Computed values

Calculations on the (110) surface plane of tetragonal Rh2Pt3 intermetallic (space group I4/mmm, tetragonal) (3.9 Å slab) with r²SCAN yield a mean distance to the nearest neighbour of 2.624 Å, a distance between the film's outermost nuclei of 1.877 Å and a shortest distance between two atoms of 2.609 Å.
Calculations on the (010) surface of CaMgAuIn (space group Cmc21) (10.4 Å film) with r²SCAN yield a mean distance to the nearest neighbour of 2.830 Å, a distance between the film's outermost nuclei of 8.975 Å and a shortest distance between two atoms of 2.700 Å.
With r²SCAN, we obtain for the (100) surface plane of tetragonal LaPtBN (space group P4/nmm, tetragonal) (9.5 Å slab) a mean distance to the nearest neighbour of 1.891 Å, a distance between the film's outermost nuclei of 7.993 Å and a shortest distance between two atoms of 1.398 Å.
With r²SCAN, we obtain for the (10-10) surface plane of hexagonal Sc3IrGa2Al3 intermetallic (space group P-62m, hexagonal) (11.5 Å slab) a mean distance to the nearest neighbour of 2.637 Å, a distance between the film's outermost nuclei of 10.29 Å and a shortest distance between two atoms of 2.572 Å.